First-principles data

Calculations on the O<sub>i</sub>-N<sub>Ge</sub> associate in diamond-cubic germanium [Fd-3m, no. 227] (at the measured lattice, charge 0, spin 1/2, about C1 symmetry, nucleus: Ge with 4 Ge at 2.44 to 2.45 Å, 2.45 Å from the atom with the most spin) with r2SCAN on HSE06 geometries (remark: rough, as it's sensitive to the k-mesh; the isotropic part lacks core polarization) yield an isotropic hyperfine coupling A<sub>iso</sub> of the ⁷³Ge nucleus of -4.02 MHz and an anisotropic ⁷³Ge hyperfine coupling constant b (A∥ = a + 2b) of -2.02 MHz. With HSE06 hybrid DFT, we obtain for the V<sub>Ge</sub>-Si<sub>Ge</sub> associate in tetragonal germania (charge -2, spin 1, about C1 symmetry, nucleus: Ge with 6 O at 1.85 to 1.91 Å, 1.91 Å from the atom with the most spin) (remark: the isotropic part lacks core polarization) an isotropic hyperfine coupling A<sub>iso</sub> of the ⁷³Ge nucleus of 5.81 MHz and an anisotropic ⁷³Ge hyperfine coupling constant b (A∥ = a + 2b) of -0.12 MHz.